Calculated properties

1. Sc2Pd2Si (C2/c): DFT-r2SCAN volume-normalized absorption cross section of a small nanosphere in water (400–700 nm) 19 μm²/μm³, volume-normalized absorption cross section of a small nanosphere in water (700–1350 nm) 4.9 μm²/μm³
2. CsLiO8Os2 (C2/m, #12): DFT-r2SCAN principal component of the electric field gradient at the cesium site -9.72 ×10²¹ V/m², electric field gradient asymmetry η at the cesium nucleus 0.13, magnitude of the Cs quadrupole coupling constant 0.807 MHz, highest-frequency Cs NQR line 0.173 MHz, principal component of the electric field gradient at the lithium site -0.067 ×10²¹ V/m², electric field gradient asymmetry η at the lithium nucleus 0.11